Relaxed structures from a DFT study of an adlayer of NH2 on Al/Cu-terminated η2-CuAl(001) (axes b < c < a)

They can include metastable forms and reference structures, such as a clean host or a free molecule. Learned potentials proposed many of the starting structures, and made any amorphous part.

A slab (Al60Cu55H14N7), relaxed in rev-vdW-DF2 with the first 80 atoms held:
136
Lattice="11.861 0 0 -5.7262 10.3872 0 0 0 27.5" pbc="T T F"
Al 3.222 1.439 6
Cu 5.719 1.651 6.026
Al -0.295 3.516 6
Cu 2.202 3.728 6.026
Al 8.048 5.594 6
Cu -1.315 5.806 6.026
Al 4.531 7.671 6
Cu 7.028 7.883 6.026
Al 1.013 9.749 6
Cu 3.511 9.961 6.026
Al 8.217 1.863 6.053
Al 4.699 3.94 6.053
Al 1.182 6.018 6.053
Al -2.335 8.095 6.053
Al 6.008 10.173 6.053
Cu 1.074 1.818 7.314
Cu 9.417 3.895 7.314
Cu 5.9 5.973 7.314
Cu 2.382 8.05 7.314
Cu -1.135 10.128 7.314
Cu 10.333 1.429 7.399
Cu 6.815 3.507 7.399
Cu 3.298 5.584 7.399
Cu -0.219 7.662 7.399
Cu -3.737 9.739 7.399
Al 5.745 1.694 8.638
Al 2.228 3.772 8.638
Al -1.29 5.849 8.638
Al 7.054 7.926 8.638
Al 3.536 10.004 8.638
Al 2.954 0.985 8.86
Al -0.563 3.063 8.86
Al 7.78 5.14 8.86
Al 4.263 7.217 8.86
Al 0.745 9.295 8.86
Al 0.163 0.276 9.083
Al 8.507 2.353 9.083
Al 4.989 4.431 9.083
Al 1.472 6.508 9.083
Al -2.046 8.586 9.083
Cu 7.436 0.541 10.321
Cu 3.919 2.618 10.321
Cu 0.401 4.696 10.321
Cu -3.116 6.773 10.321
Cu 5.227 8.851 10.321
Cu 4.834 0.152 10.406
Cu 1.317 2.229 10.406
Cu -2.201 4.307 10.406
Cu 6.143 6.384 10.406
Cu 2.625 8.462 10.406
Al 9.552 0.107 11.668
Cu 0.189 0.319 11.694
Al 2.686 0.531 11.72
Al 6.035 2.185 11.668
Cu 8.532 2.397 11.694
Al -0.832 2.608 11.72
Al 2.517 4.262 11.668
Cu 5.015 4.474 11.694
Al 7.512 4.686 11.72
Al -1 6.34 11.668
Cu 1.497 6.551 11.694
Al 3.995 6.763 11.72
Al -4.518 8.417 11.668
Cu -2.02 8.629 11.694
Al 0.477 8.841 11.72
Cu 7.404 0.486 12.982
Cu 3.886 2.564 12.982
Cu 0.369 4.641 12.982
Cu -3.148 6.718 12.982
Cu 5.195 8.796 12.982
Cu 4.802 0.097 13.067
Cu 1.284 2.175 13.067
Cu -2.233 4.252 13.067
Cu 6.111 6.33 13.067
Cu 2.593 8.407 13.067
Al 0.214 0.362 14.305
Al 8.557 2.44 14.305
Al 5.04 4.517 14.305
Al 1.523 6.595 14.305
Al -1.995 8.672 14.305
Al 2.274 3.816 14.536
Al -1.243 5.877 14.546
Al 5.799 1.632 14.615
Al 7.104 7.88 14.598
Al 3.585 10.069 14.555
Al 2.969 0.998 14.698
Al -0.581 3.077 14.679
Al 7.855 5.127 14.702
Al 4.253 7.235 14.693
Al 0.828 9.28 14.717
Cu 4.145 2.912 15.951
Cu 6.703 3.419 15.953
Cu 0.661 4.996 15.999
Cu -0.355 7.588 16.007
Cu 5.482 9.154 15.967
Cu -3.834 9.653 16.004
Cu 10.164 1.409 16.094
Cu 3.154 5.527 16.058
Cu -2.879 6.988 16.097
Cu 7.708 0.797 16.151
Cu 7.09 5.59 17.033
Cu 0.048 9.839 17.016
Cu -0.071 2.983 17.115
Cu 4.939 7.028 17.088
Cu 3.44 0.91 17.197
Al 1.582 7 17.426
Al 0.339 0.631 17.469
Al 8.579 2.933 17.466
Al 2.29 3.345 17.509
Al -1.119 5.643 17.513
Al 3.739 9.741 17.514
Al 5.867 1.767 17.622
Al 4.891 4.627 17.567
Al 7.163 7.943 17.6
Al -2.062 8.824 17.557
N 2.523 8.466 18.443
N -2.308 4.388 18.493
N 0.279 6.288 18.844
N 7.304 2.326 18.948
H 8.807 4.945 18.948
H 1.776 9.025 18.894
N 5.085 10.371 18.888
N 3.545 4.046 18.959
N -3.364 8.406 19.045
H 3.057 8.013 19.204
H -1.775 3.933 19.253
H 0.637 5.511 19.419
H 10.533 0.781 19.477
H 3.219 4.832 19.538
H -0.029 7.027 19.493
H 5.386 9.617 19.522
H 7.608 1.549 19.55
H 7.047 3.104 19.573
H 3.803 3.281 19.596
H -3.541 9.239 19.623
H -3.165 7.625 19.683

A slab (Al60Cu55H14N7), relaxed in rev-vdW-DF2 with the first 80 atoms held:
136
Lattice="11.861 0 0 -5.7262 10.3872 0 0 0 27.5" pbc="T T F"
Al 3.222 1.439 6
Cu 5.719 1.651 6.026
Al -0.295 3.516 6
Cu 2.202 3.728 6.026
Al 8.048 5.594 6
Cu -1.315 5.806 6.026
Al 4.531 7.671 6
Cu 7.028 7.883 6.026
Al 1.013 9.749 6
Cu 3.511 9.961 6.026
Al 8.217 1.863 6.053
Al 4.699 3.94 6.053
Al 1.182 6.018 6.053
Al -2.335 8.095 6.053
Al 6.008 10.173 6.053
Cu 1.074 1.818 7.314
Cu 9.417 3.895 7.314
Cu 5.9 5.973 7.314
Cu 2.382 8.05 7.314
Cu -1.135 10.128 7.314
Cu 10.333 1.429 7.399
Cu 6.815 3.507 7.399
Cu 3.298 5.584 7.399
Cu -0.219 7.662 7.399
Cu -3.737 9.739 7.399
Al 5.745 1.694 8.638
Al 2.228 3.772 8.638
Al -1.29 5.849 8.638
Al 7.054 7.926 8.638
Al 3.536 10.004 8.638
Al 2.954 0.985 8.86
Al -0.563 3.063 8.86
Al 7.78 5.14 8.86
Al 4.263 7.217 8.86
Al 0.745 9.295 8.86
Al 0.163 0.276 9.083
Al 8.507 2.353 9.083
Al 4.989 4.431 9.083
Al 1.472 6.508 9.083
Al -2.046 8.586 9.083
Cu 7.436 0.541 10.321
Cu 3.919 2.618 10.321
Cu 0.401 4.696 10.321
Cu -3.116 6.773 10.321
Cu 5.227 8.851 10.321
Cu 4.834 0.152 10.406
Cu 1.317 2.229 10.406
Cu -2.201 4.307 10.406
Cu 6.143 6.384 10.406
Cu 2.625 8.462 10.406
Al 9.552 0.107 11.668
Cu 0.189 0.319 11.694
Al 2.686 0.531 11.72
Al 6.035 2.185 11.668
Cu 8.532 2.397 11.694
Al -0.832 2.608 11.72
Al 2.517 4.262 11.668
Cu 5.015 4.474 11.694
Al 7.512 4.686 11.72
Al -1 6.34 11.668
Cu 1.497 6.551 11.694
Al 3.995 6.763 11.72
Al -4.518 8.417 11.668
Cu -2.02 8.629 11.694
Al 0.477 8.841 11.72
Cu 7.404 0.486 12.982
Cu 3.886 2.564 12.982
Cu 0.369 4.641 12.982
Cu -3.148 6.718 12.982
Cu 5.195 8.796 12.982
Cu 4.802 0.097 13.067
Cu 1.284 2.175 13.067
Cu -2.233 4.252 13.067
Cu 6.111 6.33 13.067
Cu 2.593 8.407 13.067
Al 0.214 0.362 14.305
Al 8.557 2.44 14.305
Al 5.04 4.517 14.305
Al 1.523 6.595 14.305
Al -1.995 8.672 14.305
Al 5.799 1.737 14.532
Al -1.247 5.933 14.528
Al 7.116 7.899 14.579
Al 3.574 10.004 14.598
Al 3.018 0.973 14.697
Al -0.589 3.1 14.694
Al 2.248 3.678 14.653
Al 7.853 5.136 14.684
Al 4.3 7.228 14.704
Al 0.731 9.333 14.713
Cu 0.597 5.01 15.934
Cu 7.676 0.855 16.031
Cu 6.681 3.443 15.974
Cu 3.176 5.491 15.956
Cu 5.454 9.122 16.032
Cu -3.875 9.653 15.96
Cu 10.225 1.398 16.053
Cu 4.206 2.898 16.117
Cu -0.352 7.631 16.072
Cu -2.826 7.045 16.16
Cu 0.332 2.855 17.003
Cu 1.631 8.999 17.014
Cu 2.462 1.417 17.093
Cu 7.468 5.439 17.122
Cu 3.916 7.53 17.203
Al 5.09 5.095 17.45
Al 0.214 0.51 17.516
Al 5.74 1.411 17.453
Al 8.467 2.782 17.495
Al -1.261 5.511 17.471
Al 1.467 6.671 17.541
Al 6.962 7.768 17.543
Al -2.15 9.081 17.528
Al 3.722 10.018 17.632
Al 2.503 3.821 17.673
N -2.165 4.004 18.48
N -0.876 10.3 18.46
N 7.062 2.13 18.834
H -0.106 9.72 18.843
H -1.392 3.435 18.872
N 0.054 6.117 18.903
N -3.495 8.463 18.92
N 10.832 0.057 19.043
N 3.911 4.437 18.984
H 4.363 0.336 19.267
H 9.201 4.426 19.283
H 6.699 2.913 19.399
H 7.368 1.399 19.493
H 0.322 5.351 19.537
H -0.249 6.904 19.495
H -3.214 7.685 19.533
H -3.8 9.231 19.535
H 4.262 3.685 19.591
H 3.666 5.23 19.591
H 5.308 9.627 19.633
H 10.666 0.856 19.669

A slab (Al60Cu55H14N7), relaxed in rev-vdW-DF2 with the first 80 atoms held:
136
Lattice="11.861 0 0 -5.7262 10.3872 0 0 0 27.5" pbc="T T F"
Al 3.222 1.439 6
Cu 5.719 1.651 6.026
Al -0.295 3.516 6
Cu 2.202 3.728 6.026
Al 8.048 5.594 6
Cu -1.315 5.806 6.026
Al 4.531 7.671 6
Cu 7.028 7.883 6.026
Al 1.013 9.749 6
Cu 3.511 9.961 6.026
Al 8.217 1.863 6.053
Al 4.699 3.94 6.053
Al 1.182 6.018 6.053
Al -2.335 8.095 6.053
Al 6.008 10.173 6.053
Cu 1.074 1.818 7.314
Cu 9.417 3.895 7.314
Cu 5.9 5.973 7.314
Cu 2.382 8.05 7.314
Cu -1.135 10.128 7.314
Cu 10.333 1.429 7.399
Cu 6.815 3.507 7.399
Cu 3.298 5.584 7.399
Cu -0.219 7.662 7.399
Cu -3.737 9.739 7.399
Al 5.745 1.694 8.638
Al 2.228 3.772 8.638
Al -1.29 5.849 8.638
Al 7.054 7.926 8.638
Al 3.536 10.004 8.638
Al 2.954 0.985 8.86
Al -0.563 3.063 8.86
Al 7.78 5.14 8.86
Al 4.263 7.217 8.86
Al 0.745 9.295 8.86
Al 0.163 0.276 9.083
Al 8.507 2.353 9.083
Al 4.989 4.431 9.083
Al 1.472 6.508 9.083
Al -2.046 8.586 9.083
Cu 7.436 0.541 10.321
Cu 3.919 2.618 10.321
Cu 0.401 4.696 10.321
Cu -3.116 6.773 10.321
Cu 5.227 8.851 10.321
Cu 4.834 0.152 10.406
Cu 1.317 2.229 10.406
Cu -2.201 4.307 10.406
Cu 6.143 6.384 10.406
Cu 2.625 8.462 10.406
Al 9.552 0.107 11.668
Cu 0.189 0.319 11.694
Al 2.686 0.531 11.72
Al 6.035 2.185 11.668
Cu 8.532 2.397 11.694
Al -0.832 2.608 11.72
Al 2.517 4.262 11.668
Cu 5.015 4.474 11.694
Al 7.512 4.686 11.72
Al -1 6.34 11.668
Cu 1.497 6.551 11.694
Al 3.995 6.763 11.72
Al -4.518 8.417 11.668
Cu -2.02 8.629 11.694
Al 0.477 8.841 11.72
Cu 7.404 0.486 12.982
Cu 3.886 2.564 12.982
Cu 0.369 4.641 12.982
Cu -3.148 6.718 12.982
Cu 5.195 8.796 12.982
Cu 4.802 0.097 13.067
Cu 1.284 2.175 13.067
Cu -2.233 4.252 13.067
Cu 6.111 6.33 13.067
Cu 2.593 8.407 13.067
Al 0.214 0.362 14.305
Al 8.557 2.44 14.305
Al 5.04 4.517 14.305
Al 1.523 6.595 14.305
Al -1.995 8.672 14.305
Al 3.594 10.088 14.53
Al 5.813 1.668 14.573
Al 2.266 3.765 14.597
Al -1.259 5.91 14.567
Al 4.206 7.257 14.643
Al 2.973 0.976 14.722
Al -0.565 3.117 14.706
Al 7.854 5.13 14.694
Al 7.088 7.801 14.708
Al 0.815 9.306 14.67
Cu 5.421 9.162 15.936
Cu 10.209 1.431 16.044
Cu 4.151 2.869 16.048
Cu 6.684 3.411 15.955
Cu 0.648 5.037 16.037
Cu 3.194 5.535 16.02
Cu -0.297 7.607 15.971
Cu 7.788 0.841 16.142
Cu -3.902 9.623 16.083
Cu -2.795 7.149 16.283
Cu 5.149 6.939 16.855
Cu 0.288 2.815 17.023
Cu 7.29 5.565 17.051
Al -1.698 9.543 17.055
Cu 0.697 9.539 17.137
Cu 2.531 1.348 17.203
Al 0.101 0.492 17.541
Al 5.751 1.513 17.512
Al 8.448 2.885 17.517
Al 5.048 4.649 17.521
Al -1.272 5.594 17.498
Al 1.483 6.939 17.541
Al 3.557 9.586 17.516
Al 2.399 3.817 17.625
Al 7.208 7.926 17.773
N -2.186 4.113 18.496
N 2.805 8.012 18.565
N 7.114 2.206 18.906
H -1.44 3.539 18.929
N 0.039 6.324 18.854
H 3.615 7.432 18.853
N 4.879 10.268 18.88
N 3.791 4.217 19.039
H 9.152 4.557 19.269
H -0.347 7.127 19.372
H 2.387 8.394 19.429
H 10.293 0.626 19.515
H 7.417 1.417 19.494
H 6.798 2.951 19.543
H 5.323 9.524 19.454
H 3.983 3.39 19.619
H 0.324 5.621 19.551
N 7.15 8.336 19.582
H 3.627 5.008 19.676
H -4.027 8.982 19.982
H 7.026 7.556 20.23

A slab (Al60Cu55H20N10), relaxed in rev-vdW-DF2 with the first 80 atoms held:
145
Lattice="11.861 0 0 -5.7262 10.3872 0 0 0 27.5" pbc="T T F"
Al 3.222 1.439 6
Cu 5.719 1.651 6.026
Al -0.295 3.516 6
Cu 2.202 3.728 6.026
Al 8.048 5.594 6
Cu -1.315 5.806 6.026
Al 4.531 7.671 6
Cu 7.028 7.883 6.026
Al 1.013 9.749 6
Cu 3.511 9.961 6.026
Al 8.217 1.863 6.053
Al 4.699 3.94 6.053
Al 1.182 6.018 6.053
Al -2.335 8.095 6.053
Al 6.008 10.173 6.053
Cu 1.074 1.818 7.314
Cu 9.417 3.895 7.314
Cu 5.9 5.973 7.314
Cu 2.382 8.05 7.314
Cu -1.135 10.128 7.314
Cu 10.333 1.429 7.399
Cu 6.815 3.507 7.399
Cu 3.298 5.584 7.399
Cu -0.219 7.662 7.399
Cu -3.737 9.739 7.399
Al 5.745 1.694 8.638
Al 2.228 3.772 8.638
Al -1.29 5.849 8.638
Al 7.054 7.926 8.638
Al 3.536 10.004 8.638
Al 2.954 0.985 8.86
Al -0.563 3.063 8.86
Al 7.78 5.14 8.86
Al 4.263 7.217 8.86
Al 0.745 9.295 8.86
Al 0.163 0.276 9.083
Al 8.507 2.353 9.083
Al 4.989 4.431 9.083
Al 1.472 6.508 9.083
Al -2.046 8.586 9.083
Cu 7.436 0.541 10.321
Cu 3.919 2.618 10.321
Cu 0.401 4.696 10.321
Cu -3.116 6.773 10.321
Cu 5.227 8.851 10.321
Cu 4.834 0.152 10.406
Cu 1.317 2.229 10.406
Cu -2.201 4.307 10.406
Cu 6.143 6.384 10.406
Cu 2.625 8.462 10.406
Al 9.552 0.107 11.668
Cu 0.189 0.319 11.694
Al 2.686 0.531 11.72
Al 6.035 2.185 11.668
Cu 8.532 2.397 11.694
Al -0.832 2.608 11.72
Al 2.517 4.262 11.668
Cu 5.015 4.474 11.694
Al 7.512 4.686 11.72
Al -1 6.34 11.668
Cu 1.497 6.551 11.694
Al 3.995 6.763 11.72
Al -4.518 8.417 11.668
Cu -2.02 8.629 11.694
Al 0.477 8.841 11.72
Cu 7.404 0.486 12.982
Cu 3.886 2.564 12.982
Cu 0.369 4.641 12.982
Cu -3.148 6.718 12.982
Cu 5.195 8.796 12.982
Cu 4.802 0.097 13.067
Cu 1.284 2.175 13.067
Cu -2.233 4.252 13.067
Cu 6.111 6.33 13.067
Cu 2.593 8.407 13.067
Al 0.214 0.362 14.305
Al 8.557 2.44 14.305
Al 5.04 4.517 14.305
Al 1.523 6.595 14.305
Al -1.995 8.672 14.305
Al 5.79 1.725 14.52
Al 2.225 3.738 14.584
Al -1.301 5.852 14.612
Al 7.079 7.968 14.567
Al 3.6 10.005 14.628
Al -0.599 3.098 14.715
Al 7.825 5.145 14.651
Al 4.31 7.238 14.675
Al 0.757 9.316 14.705
Al 2.975 0.96 14.763
Cu 6.699 3.419 15.94
Cu 3.191 5.477 15.888
Cu 7.706 0.876 15.995
Cu 0.595 5.026 16.006
Cu -0.32 7.546 15.983
Cu 4.204 2.917 16.07
Cu -2.946 7.11 16.059
Cu 5.462 9.222 16.107
Cu 10.208 1.377 16.177
Cu -3.819 9.546 16.152
Cu 0.232 2.806 17.011
Cu 7.407 5.445 17.032
Cu 4.056 7.461 17.133
Cu 1.138 9.236 17.127
Cu 2.583 1.348 17.156
Al 8.674 3.039 17.407
Al 5.04 5.052 17.444
Al 1.657 6.822 17.402
Al 5.913 1.559 17.499
Al -1.693 9.059 17.456
Al 2.406 3.79 17.551
Al 6.672 7.677 17.619
Al 3.575 9.831 17.794
Al 0.274 0.502 17.853
Al -1.234 6.158 17.906
N 4.866 0.225 18.514
N -2.082 4.417 18.493
N 7.274 2.401 18.797
H -1.282 3.843 18.824
N 3.784 4.397 18.919
N 0.513 6.17 18.944
N -1.906 7.727 18.933
H 4.065 0.668 18.998
N 2.053 9.564 18.996
N 10.662 0.049 19.1
N 1.797 0.73 19.056
H 6.87 3.26 19.204
H 0.787 5.225 19.244
H -2.919 7.68 19.209
H -0.261 10.176 19.23
H 9.226 4.638 19.337
H 4.093 3.636 19.538
H 3.526 5.191 19.523
N 7.04 7.847 19.463
H -3.599 10.274 19.544
H 7.604 1.839 19.598
H 2.204 8.725 19.569
H 1.792 10.324 19.639
H 10.396 0.868 19.66
H 1.68 1.479 19.748
H 0.505 6.76 19.788
H -1.386 7.917 19.801
H 5.142 9.673 19.761
H 6.654 7.087 20.029
H 6.96 8.711 20.003

A slab (Al60Cu55H20N10), relaxed in rev-vdW-DF2 with the first 80 atoms held:
145
Lattice="11.861 0 0 -5.7262 10.3872 0 0 0 27.5" pbc="T T F"
Al 3.222 1.439 6
Cu 5.719 1.651 6.026
Al -0.295 3.516 6
Cu 2.202 3.728 6.026
Al 8.048 5.594 6
Cu -1.315 5.806 6.026
Al 4.531 7.671 6
Cu 7.028 7.883 6.026
Al 1.013 9.749 6
Cu 3.511 9.961 6.026
Al 8.217 1.863 6.053
Al 4.699 3.94 6.053
Al 1.182 6.018 6.053
Al -2.335 8.095 6.053
Al 6.008 10.173 6.053
Cu 1.074 1.818 7.314
Cu 9.417 3.895 7.314
Cu 5.9 5.973 7.314
Cu 2.382 8.05 7.314
Cu -1.135 10.128 7.314
Cu 10.333 1.429 7.399
Cu 6.815 3.507 7.399
Cu 3.298 5.584 7.399
Cu -0.219 7.662 7.399
Cu -3.737 9.739 7.399
Al 5.745 1.694 8.638
Al 2.228 3.772 8.638
Al -1.29 5.849 8.638
Al 7.054 7.926 8.638
Al 3.536 10.004 8.638
Al 2.954 0.985 8.86
Al -0.563 3.063 8.86
Al 7.78 5.14 8.86
Al 4.263 7.217 8.86
Al 0.745 9.295 8.86
Al 0.163 0.276 9.083
Al 8.507 2.353 9.083
Al 4.989 4.431 9.083
Al 1.472 6.508 9.083
Al -2.046 8.586 9.083
Cu 7.436 0.541 10.321
Cu 3.919 2.618 10.321
Cu 0.401 4.696 10.321
Cu -3.116 6.773 10.321
Cu 5.227 8.851 10.321
Cu 4.834 0.152 10.406
Cu 1.317 2.229 10.406
Cu -2.201 4.307 10.406
Cu 6.143 6.384 10.406
Cu 2.625 8.462 10.406
Al 9.552 0.107 11.668
Cu 0.189 0.319 11.694
Al 2.686 0.531 11.72
Al 6.035 2.185 11.668
Cu 8.532 2.397 11.694
Al -0.832 2.608 11.72
Al 2.517 4.262 11.668
Cu 5.015 4.474 11.694
Al 7.512 4.686 11.72
Al -1 6.34 11.668
Cu 1.497 6.551 11.694
Al 3.995 6.763 11.72
Al -4.518 8.417 11.668
Cu -2.02 8.629 11.694
Al 0.477 8.841 11.72
Cu 7.404 0.486 12.982
Cu 3.886 2.564 12.982
Cu 0.369 4.641 12.982
Cu -3.148 6.718 12.982
Cu 5.195 8.796 12.982
Cu 4.802 0.097 13.067
Cu 1.284 2.175 13.067
Cu -2.233 4.252 13.067
Cu 6.111 6.33 13.067
Cu 2.593 8.407 13.067
Al 0.214 0.362 14.305
Al 8.557 2.44 14.305
Al 5.04 4.517 14.305
Al 1.523 6.595 14.305
Al -1.995 8.672 14.305
Al 5.769 1.756 14.527
Al 7.83 5.151 14.63
Al -1.313 5.947 14.558
Al 7.139 7.919 14.623
Al 3.554 9.956 14.632
Al 3.01 0.928 14.717
Al -0.643 3.091 14.672
Al 2.238 3.614 14.717
Al 4.285 7.185 14.675
Al 0.765 9.344 14.722
Cu 0.564 5.032 15.808
Cu 6.731 3.445 15.939
Cu 7.667 0.895 15.959
Cu 3.132 5.409 16.049
Cu -0.331 7.646 16.006
Cu 5.451 9.157 16.023
Cu 10.21 1.325 16.082
Cu 4.235 2.979 16.169
Cu -3.765 9.545 16.198
Cu -2.798 7.168 16.292
Cu 0.511 2.847 16.799
Cu 7.666 5.398 17.04
Cu 2.542 1.472 17.052
Cu 3.996 7.476 17.114
Cu 1.329 9.188 17.131
Al 5.257 5.173 17.312
Al 8.61 2.812 17.434
Al 1.52 6.731 17.445
Al 0.338 0.553 17.518
Al 5.863 1.583 17.48
Al -1.193 5.518 17.454
Al 6.708 7.611 17.597
Al -1.735 9.027 17.733
Al 3.855 9.938 17.839
Al 2.797 3.711 18.157
N -1.986 3.965 18.439
N 4.886 0.276 18.522
N 7.187 2.368 18.82
H -1.183 3.39 18.753
N 0.174 6.119 18.769
N 2.294 9.644 18.926
N 11.072 0.058 19.038
H 4.12 0.764 19.015
N 4.407 4.598 19.003
H 6.861 3.285 19.155
H -0.245 10.236 19.249
H 9.428 4.337 19.29
H -0.216 6.888 19.344
H 0.533 5.348 19.363
N 6.733 7.987 19.439
N -1.86 8.275 19.438
H 7.68 0.01 19.535
H 4.133 5.429 19.545
H 2.401 8.811 19.514
H 5.739 9.582 19.497
H -2.457 7.458 19.574
H 10.903 0.781 19.745
H 7.436 1.833 19.666
N 1.788 3.664 19.719
H 4.898 3.972 19.655
H -4.239 8.325 19.819
H 1.154 2.876 19.853
H 6.409 7.22 20.034
H -1.909 8.85 20.282
H 2.165 3.952 20.625

A slab (Al60Cu55H20N10), relaxed in rev-vdW-DF2 with the first 80 atoms held:
145
Lattice="11.861 0 0 -5.7262 10.3872 0 0 0 27.5" pbc="T T F"
Al 3.222 1.439 6
Cu 5.719 1.651 6.026
Al -0.295 3.516 6
Cu 2.202 3.728 6.026
Al 8.048 5.594 6
Cu -1.315 5.806 6.026
Al 4.531 7.671 6
Cu 7.028 7.883 6.026
Al 1.013 9.749 6
Cu 3.511 9.961 6.026
Al 8.217 1.863 6.053
Al 4.699 3.94 6.053
Al 1.182 6.018 6.053
Al -2.335 8.095 6.053
Al 6.008 10.173 6.053
Cu 1.074 1.818 7.314
Cu 9.417 3.895 7.314
Cu 5.9 5.973 7.314
Cu 2.382 8.05 7.314
Cu -1.135 10.128 7.314
Cu 10.333 1.429 7.399
Cu 6.815 3.507 7.399
Cu 3.298 5.584 7.399
Cu -0.219 7.662 7.399
Cu -3.737 9.739 7.399
Al 5.745 1.694 8.638
Al 2.228 3.772 8.638
Al -1.29 5.849 8.638
Al 7.054 7.926 8.638
Al 3.536 10.004 8.638
Al 2.954 0.985 8.86
Al -0.563 3.063 8.86
Al 7.78 5.14 8.86
Al 4.263 7.217 8.86
Al 0.745 9.295 8.86
Al 0.163 0.276 9.083
Al 8.507 2.353 9.083
Al 4.989 4.431 9.083
Al 1.472 6.508 9.083
Al -2.046 8.586 9.083
Cu 7.436 0.541 10.321
Cu 3.919 2.618 10.321
Cu 0.401 4.696 10.321
Cu -3.116 6.773 10.321
Cu 5.227 8.851 10.321
Cu 4.834 0.152 10.406
Cu 1.317 2.229 10.406
Cu -2.201 4.307 10.406
Cu 6.143 6.384 10.406
Cu 2.625 8.462 10.406
Al 9.552 0.107 11.668
Cu 0.189 0.319 11.694
Al 2.686 0.531 11.72
Al 6.035 2.185 11.668
Cu 8.532 2.397 11.694
Al -0.832 2.608 11.72
Al 2.517 4.262 11.668
Cu 5.015 4.474 11.694
Al 7.512 4.686 11.72
Al -1 6.34 11.668
Cu 1.497 6.551 11.694
Al 3.995 6.763 11.72
Al -4.518 8.417 11.668
Cu -2.02 8.629 11.694
Al 0.477 8.841 11.72
Cu 7.404 0.486 12.982
Cu 3.886 2.564 12.982
Cu 0.369 4.641 12.982
Cu -3.148 6.718 12.982
Cu 5.195 8.796 12.982
Cu 4.802 0.097 13.067
Cu 1.284 2.175 13.067
Cu -2.233 4.252 13.067
Cu 6.111 6.33 13.067
Cu 2.593 8.407 13.067
Al 0.214 0.362 14.305
Al 8.557 2.44 14.305
Al 5.04 4.517 14.305
Al 1.523 6.595 14.305
Al -1.995 8.672 14.305
Al 5.769 1.763 14.537
Al -1.269 5.948 14.513
Al 7.864 5.147 14.649
Al 3.012 0.946 14.709
Al -0.643 3.101 14.674
Al 2.237 3.624 14.708
Al 4.318 7.175 14.704
Al 7.099 7.865 14.671
Al 0.767 9.35 14.729
Al 3.562 9.922 14.683
Cu 0.559 5.035 15.834
Cu 6.721 3.485 15.946
Cu 7.663 0.901 15.974
Cu 3.112 5.411 16.049
Cu -0.342 7.66 16.027
Cu 10.215 1.345 16.075
Cu -2.789 7.115 16.149
Cu 5.472 9.114 16.094
Cu -3.821 9.575 16.11
Cu 4.224 2.985 16.176
Cu 0.575 2.818 16.762
Cu 2.589 1.418 17.075
Cu 7.559 5.533 17.053
Cu 3.791 7.577 17.07
Cu 1.408 9.154 17.126
Al 5.203 5.242 17.321
Al 8.576 2.81 17.42
Al -1.229 5.556 17.423
Al 0.337 0.551 17.517
Al 5.838 1.615 17.496
Al 1.469 6.709 17.471
Al -1.769 9.207 17.475
Al 3.827 10.02 17.854
Al 7.437 7.799 18.046
Al 2.776 3.698 18.146
N -2.032 4.001 18.381
N 4.947 0.216 18.528
H -1.222 3.431 18.682
N 7.153 2.42 18.824
N 0.114 6.099 18.819
N 4.336 4.656 19.007
N -2.746 8.439 19.014
N 2.302 9.71 18.999
N 11.064 0.141 19.055
H 6.834 3.352 19.126
H -0.098 10.098 19.119
H 4.258 0.657 19.157
H 9.384 4.362 19.238
H 0.488 5.278 19.346
H 4.011 5.479 19.532
H -0.137 6.831 19.494
H 5.456 7.467 19.524
H -2.293 7.659 19.506
H 7.715 0.073 19.629
N 6.375 7.913 19.595
H 2.446 8.875 19.577
H 5.696 9.686 19.57
H 10.892 0.904 19.72
H 7.393 1.908 19.686
N 1.728 3.674 19.696
H 4.859 4.075 19.675
H -2.995 9.132 19.735
H 1.119 2.863 19.822
H 6.817 7.574 20.455
H 2.126 3.93 20.604
